DFT results

CaO6V2 (C2/m) / DFT-PBEsol (remark: of the electrons alone, at long wavelengths) / index of refraction (n): 1.97 / double refraction: 0.289
orthorhombic GaLaO3, at the r²SCAN equilibrium geometry / r²SCAN with independent particles and HSE06's gap, at 589 nm / index of refraction (n): 2.10 / double refraction: 0.0306
cubic perovskite EuO3Ti / HSE06+D3 (remark: of the electrons alone, at long wavelengths) / index of refraction (n): 2.68 / double refraction: 0.000
ClK / r²SCAN0 (remark: of the electrons alone, at long wavelengths) / index of refraction (n): 1.48 / double refraction: 0.000 [observed: refractive index = 1.49 (at 1064 nm)]